Calculated properties

Ti$_{4}$Mn [I4/m, tetragonal] by hybrid DFT (HSE06) (remark: without LO-TO splitting) => highest zone-center phonon frequency 316 cm⁻¹
Zn2InGa [P4/mmm] by DFT (r2SCAN) => density of states within about 0.2 eV of the Fermi level 0.331 states/eV per atom